Computed values

compound  symmetry  case  functional  remark  result
TiCl₄ on clean Ge(100)-p(2×2) with buckled dimers  -  not dissociated, surface concentration 0.78E14 cm-2  r²SCAN+rVV10  -  net QTAIM charge of the adsorbate -0.47 e; change in vacuum level on adsorption 0.46 eV
H₂O* + O* → 2 OH* on the Co/Si-terminated CoSi₂(110) surface  -  -  optB88-vdW//rev-vdW-DF2  not checked against measurements  ΔE_rxn (species adsorbed separately) -0.17 eV
the reaction Ru(acac)2(CO)2* → Ru(acac)2(CO)* + CO* on Ru(0001) precovered with 1.9 acac per nm²  -  1.59 nm² cell, acac: acetylacetonate  r²SCAN+rVV10//rev-vdW-DF2  the same calculation in rev-vdW-DF2 missed its lab check on clean surfaces' barriers; the saddle has no imaginary mode on a rigid slab  activation energy (E_a) relative to the adsorbed reactant state 0.84 eV
gaseous Mo(OMe)  -  name: methoxomolybdenum  ωB97M-V//ωB97X-D3(BJ)  -  GS spin multiplicity 6
aqueous cleavage of the Ti-N bond of Ti(NH2)3-NHTi(NH2)3 (a cluster model of a nitrogen-rich nitride of Ti) by H2O2 (keeping its O-O bond)  -  alternative path (not the lowest found) with the incoming ligand adding to the metal first, 3 extra explicit waters, 1 M etchant  LC-ωPBE-D3(BJ)/SMD//B3LYP-D4  this method missed its lab check; the metal has fewer neighbors than in many solids, so may react far more easily than its film; the metal may hold too few waters; ωB97M-V's barriers on metals are below measured ones; forms with a further bridge, which can be much lower, were left out  maximum Gibbs energy rise from the reactants or any minimum to a later transition state at 25 °C 54.1 kJ/mol
gallium arsenide  F4̄3m, cubic  (001)[110] shear loading, all other σ_ij = 0  r2SCAN meta-GGA  -  minimum Ga–As distance at maximum stress among atoms that are neighbors in the unstrained crystal 2.37 angstrom; longest Ga-As distance at maximum stress among pairs that are neighbours in the undeformed lattice 2.71 angstrom
a-InGaZnO (In:Ga:Zn = 1:4:1)  -  O atom (bonded to 1 In, 1 Ga and 1 Zn; 3.60 Å from the defect) at an O vacancy holding two H (charge +2; as one H on metal and a hydroxyl; the missing O was bonded to 1 In and 2 Ga; nearest metals Ga at 1.6 Å, Ga at 2.0 Å, In at 2.6 Å, Ga at 3.2 Å and Ga at 3.3 Å)  HSE06 on r²SCAN geometries  such values missed their lab check; a learned potential made the glass  ¹⁷O NMR quadrupolar coupling parameter C_Q 5.20 MHz
octafluorocyclobutane adsorbed on hydroxylated monoclinic HfO2(-111), with 2.3 terminal OH and 2.3 bridging OH per nm²  -  not dissociated, surface concentration 0.76E14 cm-2  r²SCAN+rVV10  -  shortest interfacial F-Hf bond, adsorbate F to substrate Hf 2.60 angstrom; largest change in carbon-fluorine bond length on adsorption 0.031 angstrom